First-principles data

Experimentally, bulk Sc2S3 (Fddd) has a band gap of 2.8 eV.
Task: estimate the vdW-DF-cx result for the (010) facet of Sc2S3 in C2/m (21.9 Å film).
Answer: calculated VBM–CBM gap 1.0 eV

Task: estimate the DFT (r2SCAN) result for Ti2Pt2GeSi in R3m.
Answer: ΔEf -1.0 eV/atom

Q: What does PBE+D3 give for the (010) facet of InGaPAs in Cm (4.1 Å film)?
A: The EA is 3.7 eV.

Q: What does DFT (r2SCAN) give for In5PAs4 in Cm?
A: The lattice parameter a is 7.433 angstrom, the b lattice parameter is 4.291 angstrom and the length of lattice vector c is 17.69 angstrom.

Task: estimate the DFT (r2SCAN) result for the (11-20) facet of In2PSb in P3m1 (8.9 Å film).
Answer: EA 3.9 eV

Task: estimate the DFT-PBEsol result for the (100) surface of Zr2SiGe in Pmn21 (5.7 Å film).
Answer: E_vac − EF 3.8 eV

Experiment gives undoped BN (hexagonal, P63/mmc) a band gap of 6.4 eV (approximate).
Q: What does DFT (r2SCAN) give for a neutral missing N atom (VN) in BN in Fmm2 (24-atom cell)?
A: The calculated maximum gap around the Fermi energy is 2.526 eV and the calculated electronic gap between occupied and empty levels is 0.027 eV.

Task: estimate the vdW-DF result for a Sn dopant on a Ga site (SnGa) in LiAg2Ga in Fm-3m (1 in 8) (remark: doubtful: it includes the strain energy of another functional's geometry).
Answer: substitution energy 0.2 eV

Q: What does LDA (VWN) give for the (111) facet of Cu3Au-type AuAg3 (9.4 Å film) (remark: doubtful)?
A: The density of electronic states g(E) within roughly 0.2 eV on either side of the Fermi level is 0.214 states/eV per atom.

Q: What does DFT (LDA) give for a neutral Ti-on-Cr antisite in TiCrC2 in R-3m (28-atom cell)?
A: The density of electronic states g(E) within roughly 0.4 eV on either side of the Fermi level is 0.507 states/eV per atom.

Q: What does CHGNet 0.3.0+D3(BJ) (machine-learned potential) give for Sb4Se3Te3 in Cm (remark: doubtful: it relaxed to a cell whose proportions differ from the given one's by over 8%)?
A: The V/N is 29 A^3/atom.

Q: What does DFT (LDA) give for the (110) facet of chalcopyrite CuInS2 in I-42d (7.8 Å film) (remark: doubtful: it includes the strain energy of another functional's geometry)?
A: The surface energy γ is 0.7 J/m^2.